the gas-phase dissociative ionization e⁻ + AlMe(Me-amd) → AlMe + Me-amd⁺ (rearranged) + 2 e⁻ (Me-amd: N,N'-dimethylacetamidinato) was studied in PBE0-D3(BJ)//ωB97X-D3(BJ) (remark: not checked against measurements), where its thermochemical threshold energy at 0 K equals 11.63 eV. Within r²SCAN-D4//ωB97X-D3(BJ), the gas-phase dissociative electron attachment e⁻ + Hf(O)H2 → Hf(O)H + H⁻ (remark: not checked against measurements) is found to have a thermochemical threshold energy at 0 K of 2.23 eV. Within CCSD(T)//ωB97X-D3(BJ), dissociative electron attachment to gas-phase TaCl4I yielding I⁻ and TaCl4 (remark: not checked against measurements) is found to have a thermochemical threshold energy at 0 K of -0.83 eV. the gas-phase dissociative electron attachment e⁻ + SiH2MeCl → SiH2Cl⁻ + CH3 was studied in ωB97M-V//ωB97X-D3(BJ) (remark: not checked against measurements), where its thermochemical threshold energy at 0 K equals 2.01 eV. Within CCSD(T)//ωB97X-D3(BJ), the gas-phase electron-impact dissociative ionization TiFCl3 + e⁻ → F⁺ + TiCl3 + 2e⁻ (remark: not checked against measurements; some of this molecule's thresholds have a large triples correction) is found to have a thermochemical threshold energy at 0 K of 22.91 eV. the gas-phase dissociative ionization e⁻ + Mo(allyl)(CO)2 → Mo(allyl)(CO)⁺ + CO + 2 e⁻ was studied in PBE0-D3(BJ)//ωB97X-D3(BJ) (remark: not checked against measurements; a ground state's spin is unsure), where its thermochemical threshold energy at 0 K equals 8.44 eV. dissociative electron attachment to gas-phase MoBr2 yielding Br⁻ and MoBr was studied in B2GP-PLYP-D3(BJ)//ωB97X-D3(BJ) (remark: not checked against measurements), where its thermochemical threshold energy at 0 K equals 0.12 eV. Within ωB97M-V//ωB97X-D3(BJ), the gas-phase dissociative electron attachment e⁻ + MeOH → CH3⁻ + OH (parent molecule: methanol) (remark: not checked against measurements) is found to have a thermochemical threshold energy at 0 K of 3.84 eV. Within r²SCAN-D4//ωB97X-D3(BJ), dissociative electron attachment to gas-phase YI2(OH) forming OH⁻ and YI2 (remark: not checked against measurements) is found to have a thermochemical threshold energy at 0 K of 3.94 eV. Within r²SCAN-D4//ωB97X-D3(BJ), the dissociative (e,2e) ionization of gas-phase Co(CO)(NO)(N2) to CO⁺ and neutral Co(NO)(N2) (remark: not checked against measurements) is found to have a thermochemical threshold energy at 0 K of 15.74 eV.